Within r2SCAN meta-GGA, the scandium technetium oxide Sc$_2$TcO$_5$ (C2/c) is found to have a magnetic moment of 0.00 μB/atom.

Within r2SCAN meta-GGA, YCo3Ti2N4 (C2/m) is found to have a ρ of 6.20 g/cm³, a formation energy with respect to competing phases of 122 meV per atom, a cohesive energy of the solid of 5.76 eV/atom and a density of states at the Fermi energy of 0.30 per eV per atom.

Within r2SCAN meta-GGA, the zirconium tungsten nitride Zr$_2$WN$_4$ (C2/m) is found to have a ΔH$_f$ of -1.28 eV/atom.

Within r2SCAN+U, Cu2MgO4 (Fd-3m) is found to have a bulk modulus B of 171 GPa.

Within r2SCAN meta-GGA, the La-Al compound LaAl$_4$ (I4/mmm) is found to have a bulk modulus B of 73 GPa.

SrBiCoSbO$_6$ (Pc) was studied in r2SCAN+U, where its formation energy with respect to competing phases equals 18 meV per atom.

the silver copper fluoride Ag$_3$Cu$_2$F$_9$ (R$\bar{3}$c) was studied in r2SCAN meta-GGA (remark: the magnetic order is undecided), where its magnetic moment equals 0.29 μB/atom.

Li2Y2Ge2Mo9O24 (P3m1) was studied in r2SCAN+rVV10 (remark: the magnetic order is undecided), where its magnetic moment equals 0.00 μB/atom.